Calculated properties

Compound & Space group & Theory & Remark & top zone-centre optical mode [cm⁻¹] \\
\hline
GeLiNO & No. 59 & DFT-PBEsol & without LO-TO splitting & 737 \\